Calculated properties

formula, space group, method, ionisation energy [eV]
(010)-oriented wurtz-kesterite Cu2ZnSiS4 surface, -, r²SCAN, 5.25
(001)-oriented MgMo2O7 surface, "P2_1, monoclinic", r²SCAN, 8.76